Calculated properties

Crystal & Space group & System & Theory & Mean relative phonon linewidth at 300 K (BTE, r2SCAN) [%] & off-diagonal share of the lattice thermal conductivity at 300 K from r2SCAN Boltzmann transport [%] \\
\hline
TbTiSi & P4/nmm & temperature: 300 & Boltzmann equation in r2SCAN & 0.83 & 0.38 \\